## gaseous SiCl3(NH2), name: aminotrichlorosilane
G0W0@ωB97X-D3(BJ)//ωB97X-D3(BJ) results
remark: not checked against measurements
ionisation energy of occupied level 10, counted from the highest, degenerate levels grouped: 25.4 eV
ionisation energy of occupied level 11, counted from the highest, degenerate levels grouped: 26.4 eV
ionisation energy of occupied level 12, counted from the highest, degenerate levels grouped: 27.8 eV